First-principles data

CHOH* → HCO* + H* on W(110) | optB88-vdW//rev-vdW-DF2 (remark: the same calculation in rev-vdW-DF2 missed its lab check) | activation energy from the adsorbed reactant 0.65 eV